DFT results

[SevenNet-l3i5+D3(BJ) (machine-learned potential)] tetragonal HSe (P4_12_12): volume = 16.0 Å³ per atom
[GFN1-xTB (tight binding)] tetragonal GaAlAs2 (P-4m2): volume = 22.8 Å³ per atom
[SevenNet-0 (machine-learned potential)] rhombohedral TiHf4CN4 (R3m), (10-10) plane strained biaxially by -4.5%, remaining dimensions unchanged: energy relative to the unstrained cell = 99.06 meV/atom, mean in-plane stress, positive in tension = -35.25 GPa
[r²SCAN] orthorhombic Mg2LiNaF6 (Amm2), under 10 GPa pressure: volume = 9.2 Å³ per atom